Simulation summary

1. orthorhombic HfZrW2Mo2 (space group Imm2): vdW-DF-C09 minimum optical phonon frequency ω_min at the Γ point (imaginary modes negative) 131.5 cm⁻¹
2. cubic ordered Ge0.5Si0.5O2 (space group F-43m), at 5 gigapascals: DFT (PBE) (remark: without LO-TO splitting) maximum zone-center phonon frequency (no LO-TO splitting) 1185 cm⁻¹
3. rhombohedral HfZr2Nb2N5 (space group R3m): DFT (LDA) density of states within about 0.2 eV of the Fermi energy 0.369 states/eV per atom
4. Pb2BiTaO6 (space group R-3), +2% uniaxial strain along [11-20], other dimensions held: DFT (PBE) effective mass of electrons 0.63 m_e
5. Ge7Si3 (space group R3m), -3% uniaxial strain along [11-20]: DFT (PBE) (remark: doubtful: the gap is so narrow that the bands may be crossed or inverted) theoretical lowest direct band-gap energy E_dir 0.282 eV
6. monoclinic TlTi5S8 (space group C2/m), +2.4% (001) biaxial strain: DFT (r2SCAN) (remark: doubtful: the average over energy may be far from the value at the Fermi level itself, and can even change the other way) density of states within about 0.4 eV of the Fermi energy 0.634 states/eV per atom
7. monoclinic ordered Si0.5Ge0.5 (space group P2_1/m), +2% (001) biaxial strain: DFT (PBE) (remark: doubtful: the gap is so narrow that the bands may be inverted) hole conductivity effective mass (directional harmonic mean) 0.113 m_e
8. trigonal ZrMoN2 (space group P-3m1): DFT (PBE) atomic volume 11.2 Å³/atom